DFT results

Q: What does DFT (PBEsol) give for Zn substituting for Si at the Σ11 (113)[1-10] symmetric tilt grain boundary in fluorite CoSi2 (1.07 solute atoms per nm²) (remark: not checked against measurements)?
A: The segregation energy at the most favourable site relative to the corresponding bulk CoSi2 site, negative if bound is -0.97 eV.